Calculated properties

Task: estimate the r2SCAN meta-GGA result for wurtzite ZnS containing 41.7 at.% calcium relative to total cations (stress-free, one quasi-random Zn28Ca20S48 cell, single domain) (remark: not checked against measurements).
Answer: piezoelectric constant d33,f of a clamped film (along c) 19.75 pm/V

Q: What does HSE06-D3(BJ)//r2SCAN+rVV10 with a CCSD(T) cluster correction give for the reaction Br* + H* → HBr(g) (recombinative desorption) at the two atoms of the upper terrace's last dimer (Si-Br and Si-H) on H-covered Si(001)-(2×1) with rebonded SB step edges, apart from the reacting sites (4.73 nm² cell) (remark: r2SCAN+rVV10 missed its lab check on barriers; a structure isn't fully relaxed; no saddle was found)?
A: The activation barrier is 2.92 eV.

Q: What does PBEsol on HSE06 geometries give for F on the O site next to Lu on the Hf site (FO–LuHf) in monoclinic HfO2 (charge +1, spin 1/2, on the O site with 3 Hf at a mean 2.08 Å, about C1 symmetry, nucleus: Hf with 7 O at 2.04 to 2.26 Å, 3.51 Å from the atom with the most spin) (remark: the isotropic part lacks core polarization)?
A: The isotropic ¹⁷⁷Hf hyperfine coupling a is -4.96 MHz and the axial ¹⁷⁷Hf hyperfine coupling b (A∥ = a + 2b) is -0.05 MHz.

Task: estimate the HSE06 ΔSCF on r2SCAN+rVV10 geometries result for an N atom (in CH6AlN2; bonded to H, N and Al; accepting 2 H bonds from N, donating an H bond to N) of the adsorbed product of the step N-AlMe2* + N2H4 → N-AlMe(NHNH2)* + CH4 (earlier: AlMe3 monomer binds at N-H and loses Me as CH4) on AlN(10-10), with one NH2 on each top Al and one H on each top N (coverage 1.08 per nm²) (remark: its lab check passed, but had no case like this; the product may have lower forms).
Answer: core-level N 1s binding energy (from the vacuum level of the adsorbate-free surface, calibrated to one measured line) 402.35 eV and core-level N 1s binding-energy shift (relative to the substrate's own line) 1.41 eV

Q: What does r2SCAN meta-GGA give for an O atom (of a hydroxyl; neighbours Zn at 2.01 Å (which has 4 O), In at 2.08 Å (5 O), Zn at 2.30 Å (5 O); H at 1.000 Å; 1.0 Å from the defect) at interstitial H (charge -1; as a hydroxyl; nearest metals Zn at 2.5 Å, Zn at 2.6 Å, In at 2.7 Å, In at 2.7 Å and In at 2.8 Å) in a-In-Zn-O (cation ratio In:Zn = 5:1) (remark: not checked against measurements; a learned potential made the glass; it may ionize in a larger cell; metals trap two of the electrons, and in HSE06 such forms are almost never as stable as charge +1; without the cell's charged background, about 0.2 eV higher per unit of positive charge; with the core hole its sign may differ)?
A: The initial-state O 1s binding-energy shift (relative to its element's mean in the defect-free film) is -0.17 eV and the initial-state O 1s binding-energy shift (relative to the same atom without the defect) is 0.02 eV.

Q: What does RPBE on rescaled r2SCAN geometries give for the V_Ni–Br complex in Ni3Si in Pm-3m (remark: not checked against measurements; the small cell strains the interstitial, raising its energy)?
A: The log10 of the vacancies per host atom needed to trap half of the Br (100 °C) is -53.0, the log10 of the vacancies per host atom needed to trap half of the Br (400 °C) is -29.3 and the log10 of the vacancies per host atom needed to trap half of the Br (800 °C) is -18.3.

Q: What does LAK + Landauer transport give for Ta at the symmetric Σ5 (310)[001] tilt GB in W (bcc) (substituting for W, 3.15 solute atoms per nm²) (remark: the same calculation in r2SCAN missed its lab check on pure metals' clean boundaries; may not be converged)?
A: The specific resistance added to the clean boundary's is 0.17 fΩ m², the specific resistance is 1.46 fΩ m², the mean electron reflection probability is 52.8 % and the Landauer conductance per area is 0.3618 ×10¹⁵ S/m².

Task: estimate the HSE06 hybrid DFT result for a vacant As site next to an interstitial H atom (Va_As–H_i) in zinc-blende GaAs (net spin 1 μB at charge -1 and 0 μB at charge -2) (remark: one charge is never the lowest (negative U); the same atoms are lower as another defect; one vibration describes it poorly; such values missed their lab check).
Answer: Huang Rhys factor (charge -1, from the geometry of charge -2) 45, effective phonon energy (charge -1, along the -1/-2 configuration coordinate) 9 meV, Huang Rhys factor (charge -2, from the geometry of charge -1) 54, effective phonon energy (charge -2, along the -1/-2 configuration coordinate) 12 meV and emission width at 0 K (hole capture at charge -2) 0.09 eV

Q: What does ωB97M-V//ωB97X-D3(BJ) give for gaseous WO2(OtBu)2 (name: bis(tert-butoxo)dioxotungsten)?
A: The W 5d share of the extra electron's orbital in the relaxed anion is 60 %, the O 2p share of the extra electron's orbital in the relaxed anion is 23 %, the W 6s share of the extra electron's orbital in the relaxed anion is 11 % and the root-mean-square radius of the extra electron's orbital in the relaxed anion is 1.6 Å.

Q: What does r2SCAN meta-GGA give for the V_C–Cl complex in TiC in Fm-3m (Cl next to 6 Ti and 12 C)?
A: The vibrational energy ħω of Cl in the fixed host (lowest of three modes) is 45 meV, the vibrational energy ħω of Cl in the fixed host (middle of three modes) is 45 meV and the vibrational energy ħω of Cl in the fixed host (highest of three modes) is 45 meV.

Q: What does r2SCAN on r2SCAN+rVV10 geometries give for an unsupported 6-cation-layer Hf0.5Zr0.5O2 (010) slab cleaved from the antipolar Pbca phase (indexed on a 10.0 × 5.2 × 5.1 Å cell, Hf and Zr in alternate planes, with 2 × (O replaced by 2 F) on each face per 51 Å² cell) (remark: not checked against measurements)?
A: The surface energy (mean of both faces, relative to the crystal and free HF and H2O at 0 K) is -0.09 J/m2, the energy relative to the bulk monoclinic (P21/c) phase and free HF and H2O at 0 K is 16.5 meV per cation, the energy of the crystal that it was cut from relative to the bulk monoclinic (P21/c) phase is 40.9 meV per cation and the magnitude of the difference between its faces' vacuum levels is 0.17 eV.

Task: estimate the r2SCAN + defect scattering theory result for an interstitial N atom next to a vacant Si site (N_i–Va_Si) in ZrSi2 in Cmcm (vacancy on the 4c Si site whose nearest neighbor is Si at 2.39 Å, in a hole beside the vacant site) (remark: not checked against measurements).
Answer: residual resistivity in the dilute limit (averaged over directions) 61.2 μΩ cm per at.%, residual resistivity in the dilute limit (along a) 40.5 μΩ cm per at.%, residual resistivity in the dilute limit (along b) 102 μΩ cm per at.% and residual resistivity in the dilute limit (along c) 41.1 μΩ cm per at.%